{"formula": "the gas-phase reaction MoCp2 + HOSiH2OSiH2OH → MoH(OSiH2OSiH2OH)Cp2", "case": "second reactant: a molecular model of a pair of neighbouring silanols; surface modeled: silica", "xc": "ωB97X-D3(BJ)", "H-O distance (broken bond, in the product) [Å]": 2.44, "H-O Mayer bond order (broken bond, in the product)": 0.00, "Mo-H distance (new bond in the product) [Å]": 1.66, "Mo-H Mayer bond order (new bond in the product)": 0.82, "Mo-O distance (new bond in the product) [Å]": 2.07, "Mo-O Mayer bond order (new bond in the product)": 0.56}
{"formula": "transition state for the gas-phase addition reaction RuOF4 + H2O → Ru(OH)2F4", "case": "on the triplet surface", "xc": "ωB97X-D3(BJ)", "remark": "spin-contaminated", "H-O distance (breaking bond) [Å]": 1.32, "H-O Mayer bond order (breaking bond)": 0.36, "Ru-O distance (forming bond) [Å]": 1.98, "Ru-O Mayer bond order (forming bond)": 0.77, "H-O distance (forming bond) [Å]": 1.17, "H-O Mayer bond order (forming bond)": 0.57}
{"formula": "transition state of the gas-phase reaction Ru(chd)(CO)2 + Si(OH)(NH2)3 → RuH(OSi(NH2)3)(chd)(CO)2", "case": "singlet path; second reactant: a molecular model of a silanol on nitride; surface modeled: silicon nitride; chd: 1,3-cyclohexadiene", "xc": "ωB97X-D3(BJ)", "H-O distance (breaking bond) [Å]": 1.51, "H-O Mayer bond order (breaking bond)": 0.20, "Ru-H distance (forming bond) [Å]": 1.60, "Ru-H Mayer bond order (forming bond)": 0.62, "Ru-O distance (forming bond) [Å]": 2.14, "Ru-O Mayer bond order (forming bond)": 0.46}
{"formula": "gas-phase reaction MoOF4 + C6H5OH → Mo(OC6H5)(OH)F4", "case": "second reactant: a molecular model of a phenolic hydroxyl; surface modeled: an oxidised carbon mask, or a resist", "xc": "ωB97X-D3(BJ)", "H-O distance (broken bond, in the product) [Å]": 3.46, "H-O Mayer bond order (broken bond, in the product)": 0.00, "Mo-O distance (new bond in the product) [Å]": 1.80, "Mo-O Mayer bond order (new bond in the product)": 1.08, "H-O distance (new bond in the product) [Å]": 0.97, "H-O Mayer bond order (new bond in the product)": 0.93}
{"formula": "saddle point on the gas-phase reaction path from Si(OCH3)3(CH2CH2CH3) + Si(OH)2(OSiH3)2 to Si(OCH3)2(CH2CH2CH3)(OSi(OH)(OSiH3)2) + CH3OH", "case": "singlet path; second reactant: a molecular model of a geminal silanol; surface modeled: silica", "xc": "ωB97X-D3(BJ)", "H-O distance (forming bond) [Å]": 1.14, "H-O Mayer bond order (forming bond)": 0.55}
{"formula": "gas-phase addition reaction of MoOCl3 with CH3OH giving Mo(CH3O)(OH)Cl3", "xc": "ωB97X-D3(BJ)", "H-O distance (broken bond, in the product) [Å]": 3.70, "H-O Mayer bond order (broken bond, in the product)": 0.00, "Mo-O distance (new bond in the product) [Å]": 1.78, "Mo-O Mayer bond order (new bond in the product)": 1.14, "H-O distance (new bond in the product) [Å]": 0.97, "H-O Mayer bond order (new bond in the product)": 0.93}
{"formula": "reactant complex for the gas-phase reaction of Si(CH3)3(OCH3) with Si(OH)(OSiH3)3 to give Si(CH3)3(OSi(OSiH3)3) and CH3OH", "case": "singlet; second reactant: a molecular model of a lone silanol; surface modeled: silica", "xc": "ωB97X-D3(BJ)", "H-O distance (bond that the reaction forms) [Å]": 1.78, "H-O Mayer bond order (bond that the reaction forms)": 0.06}
{"formula": "transition state of the gas-phase reaction Mo(cyclo[CH2CHCHCHCHCHCH])(CO)2 + SiH3OH → MoH(cyclo[CH2CHCHCHCHCHCH])(OSiH3)(CO)2", "case": "singlet path; second reactant: a molecular model of a lone silanol, in its smallest model; surface modeled: silica", "xc": "ωB97X-D3(BJ)", "H-O distance (breaking bond) [Å]": 1.44, "H-O Mayer bond order (breaking bond)": 0.22, "Mo-H distance (forming bond) [Å]": 1.69, "Mo-H Mayer bond order (forming bond)": 0.56, "Mo-O distance (forming bond) [Å]": 2.18, "Mo-O Mayer bond order (forming bond)": 0.43}
{"formula": "gas-phase reaction CH3CH2OH + cyclo[NHSiH2NHSiH2] → CH3CH2OSiH2NHSiH2NH2", "case": "second reactant: a molecular model of a silazane ring of two Si; surface modeled: silicon nitride", "xc": "ωB97X-D3(BJ)", "H-O distance (broken bond, in the product) [Å]": 4.09, "H-O Mayer bond order (broken bond, in the product)": 0.00, "H-N distance (new bond in the product) [Å]": 1.01, "H-N Mayer bond order (new bond in the product)": 0.95, "Si-O distance (new bond in the product) [Å]": 1.64, "Si-O Mayer bond order (new bond in the product)": 1.16}
{"formula": "transition state of the gas-phase reaction RuO4 + B(OH)(OSiH3)2 → RuO3(OB(OSiH3)2)(OH)", "case": "singlet path; second reactant: a molecular model of boron's hydroxyl; surface modeled: silica", "xc": "ωB97X-D3(BJ)", "H-O distance (breaking bond) [Å]": 1.29, "H-O Mayer bond order (breaking bond)": 0.33, "Ru-O distance (forming bond) [Å]": 2.22, "Ru-O Mayer bond order (forming bond)": 0.45, "H-O distance (forming bond) [Å]": 1.14, "H-O Mayer bond order (forming bond)": 0.61}
{"formula": "reactant complex of the gas-phase reaction Ru(acac)2(CO) + SiH3OH → RuH(OSiH3)(acac)2(CO)", "case": "singlet; second reactant: a molecular model of a lone silanol, in its smallest model; surface modeled: silica; acac: acetylacetonate", "xc": "ωB97X-D3(BJ)", "H-O distance (bond that the reaction breaks) [Å]": 0.97, "H-O Mayer bond order (bond that the reaction breaks)": 0.91, "Ru-H distance (bond that the reaction forms) [Å]": 2.98, "Ru-H Mayer bond order (bond that the reaction forms)": 0.00, "Ru-O distance (bond that the reaction forms) [Å]": 3.29, "Ru-O Mayer bond order (bond that the reaction forms)": 0.00}
{"formula": "gas-phase reaction Hf(MeCp)2(CH3)2 + Si(OH)2(OSiH3)2 → Hf(OSi(OH)(OSiH3)2)(MeCp)(CH3)2 + MeCpH", "case": "second reactant: a molecular model of a geminal silanol; surface modeled: silica; MeCpH: 1-methylcyclopentadiene", "xc": "ωB97X-D3(BJ)", "H-O distance (reacting bond in the second reactant) [Å]": 0.96, "H-O Mayer bond order (reacting bond in the second reactant)": 0.93}
{"formula": "gas-phase reaction CH3CH2OH + cyclo[OSiH2OSiH2OSiH2] → CH3CH2OSiH2OSiH2OSiH2OH", "case": "second reactant: a molecular model of a siloxane ring of three Si; surface modeled: silica", "xc": "ωB97X-D3(BJ)", "H-O distance (reacting bond in the first reactant) [Å]": 0.96, "H-O Mayer bond order (reacting bond in the first reactant)": 0.98, "Si-O distance (reacting bond in the second reactant) [Å]": 1.64, "Si-O Mayer bond order (reacting bond in the second reactant)": 1.11, "Hirshfeld charge on the Si at the reaction site in the second reactant [e]": 0.51}
{"formula": "gas-phase reaction CoCp(CO) + Si(OH)(CH3)(OSiH3)2 → CoH(OSi(CH3)(OSiH3)2)Cp(CO)", "case": "second reactant: a molecular model of a silanol beside a methyl; surface modeled: a low-k organosilicate", "xc": "ωB97X-D3(BJ)", "H-O distance (broken bond, in the product) [Å]": 2.39, "H-O Mayer bond order (broken bond, in the product)": 0.00, "Co-H distance (new bond in the product) [Å]": 1.44, "Co-H Mayer bond order (new bond in the product)": 0.82, "Co-O distance (new bond in the product) [Å]": 1.88, "Co-O Mayer bond order (new bond in the product)": 0.75}
{"formula": "transition state of the gas-phase reaction MoO2Br2 + SiF(OH)(OSiH3)2 → MoO(OSiF(OSiH3)2)(OH)Br2", "case": "singlet path; second reactant: a molecular model of a silanol beside a fluoride; surface modeled: silica", "xc": "ωB97X-D3(BJ)", "H-O distance (breaking bond) [Å]": 1.26, "H-O Mayer bond order (breaking bond)": 0.36, "Mo-O distance (forming bond) [Å]": 2.12, "Mo-O Mayer bond order (forming bond)": 0.53, "H-O distance (forming bond) [Å]": 1.17, "H-O Mayer bond order (forming bond)": 0.52}
{"formula": "encounter complex in the gas-phase formation of Mo(OSiH2OSiH2OH)(OH)F4 from MoOF4 and HOSiH2OSiH2OH", "case": "singlet; second reactant: a molecular model of a pair of neighbouring silanols; surface modeled: silica", "xc": "ωB97X-D3(BJ)", "H-O distance (bond that the reaction breaks) [Å]": 0.97, "H-O Mayer bond order (bond that the reaction breaks)": 0.90, "Mo-O distance (bond that the reaction forms) [Å]": 2.37, "Mo-O Mayer bond order (bond that the reaction forms)": 0.28, "H-O distance (bond that the reaction forms) [Å]": 4.45, "H-O Mayer bond order (bond that the reaction forms)": 0.00}
{"formula": "transition state of the gas-phase silylation Cu(acac)2 + SiH4 → Cu(SiH3)(acac) + Hacac", "case": "doublet path; Hacac: acetylacetone (enol), acac: acetylacetonate", "xc": "ωB97X-D3(BJ)", "H-O distance (forming bond) [Å]": 1.29, "H-O Mayer bond order (forming bond)": 0.34}
{"formula": "reactant complex of the gas-phase protolysis Al(CH3CH(CH3)O)(CH3)2 + HCl → Al(CH3)2Cl + CH3CH(CH3)OH", "case": "spin-zero state", "xc": "ωB97X-D3(BJ)", "H-O distance (bond that the reaction forms) [Å]": 1.68, "H-O Mayer bond order (bond that the reaction forms)": 0.08}
{"formula": "transition state of the gas-phase reaction RuO4 + SiH3OH → RuO3(OSiH3)(OH)", "case": "singlet path; second reactant: a molecular model of a lone silanol, in its smallest model; surface modeled: silica", "xc": "ωB97X-D3(BJ)", "H-O distance (breaking bond) [Å]": 1.32, "H-O Mayer bond order (breaking bond)": 0.31, "Ru-O distance (forming bond) [Å]": 2.18, "Ru-O Mayer bond order (forming bond)": 0.54, "H-O distance (forming bond) [Å]": 1.12, "H-O Mayer bond order (forming bond)": 0.62}
{"formula": "gas-phase reaction Ru(C2H5)Cp(CO) + B(OH)(OSiH3)2 → RuH(OB(OSiH3)2)(C2H5)Cp(CO)", "case": "second reactant: a molecular model of boron's hydroxyl; surface modeled: silica", "xc": "ωB97X-D3(BJ)", "remark": "a species has a lower, rearranged form", "H-O distance (broken bond, in the product) [Å]": 3.27, "H-O Mayer bond order (broken bond, in the product)": 0.00, "Ru-H distance (new bond in the product) [Å]": 1.56, "Ru-H Mayer bond order (new bond in the product)": 0.75, "Ru-O distance (new bond in the product) [Å]": 2.05, "Ru-O Mayer bond order (new bond in the product)": 0.50}
{"formula": "the reactant complex of the gas-phase reaction MoOF4 + Si(OH)(CH3)(OSiH3)2 → Mo(OSi(CH3)(OSiH3)2)(OH)F4", "case": "singlet; second reactant: a molecular model of a silanol beside a methyl; surface modeled: a low-k organosilicate", "xc": "ωB97X-D3(BJ)", "H-O distance (bond that the reaction breaks) [Å]": 0.96, "H-O Mayer bond order (bond that the reaction breaks)": 0.91, "Mo-O distance (bond that the reaction forms) [Å]": 2.35, "Mo-O Mayer bond order (bond that the reaction forms)": 0.24, "H-O distance (bond that the reaction forms) [Å]": 4.47, "H-O Mayer bond order (bond that the reaction forms)": 0.00}
{"formula": "gas-phase reaction CH3CH2OH + Si(OCH3)(OSiH3)3 → CH3OH + Si(OSiH3)3(OCH2CH3)", "case": "second reactant: a molecular model of a methoxy group; surface modeled: silica", "xc": "ωB97X-D3(BJ)", "H-O distance (new bond in the first product) [Å]": 0.96, "H-O Mayer bond order (new bond in the first product)": 0.98, "Si-O distance (new bond in the second product) [Å]": 1.63, "Si-O Mayer bond order (new bond in the second product)": 1.22, "Hirshfeld charge on the Si at the reaction site in the second product [e]": 0.60}
{"formula": "reactant complex of the gas-phase reaction CH3C(O)OH + Si(OCH3)(OSiH3)3 → CH3OH + Si(OSiH3)3(OC(O)(CH3))", "case": "singlet; second reactant: a molecular model of a methoxy group; surface modeled: silica", "xc": "ωB97X-D3(BJ)", "H-O distance (bond that the reaction breaks) [Å]": 0.99, "H-O Mayer bond order (bond that the reaction breaks)": 0.92, "Si-O distance (bond that the reaction breaks) [Å]": 1.65, "Si-O Mayer bond order (bond that the reaction breaks)": 1.09, "H-O distance (bond that the reaction forms) [Å]": 1.71, "H-O Mayer bond order (bond that the reaction forms)": 0.08}
{"formula": "transition state of the gas-phase protolysis Ir(acac)3 + HCl → Ir(acac)2Cl + Hacac", "case": "singlet path; Hacac: acetylacetone (enol), acac: acetylacetonate", "xc": "ωB97X-D3(BJ)", "H-O distance (forming bond) [Å]": 1.05, "H-O Mayer bond order (forming bond)": 0.68}